Simulation summary

[MACE-MPA-0 (machine-learned potential)] Li2TaNbO6 [P1]: heat of formation = -2.7 eV atom⁻¹
[r2SCAN] triclinic As3Mg2PPbSn [P1]: heat of formation = -0.3 eV atom⁻¹
[SevenNet-0 (machine-learned potential)] orthorhombic Ba5O8SrZr [Immm]: heat of formation = -2.8 eV atom⁻¹
[HSE06] trigonal O6Ru2Sr [P-31m]: heat of formation = -1.3 eV atom⁻¹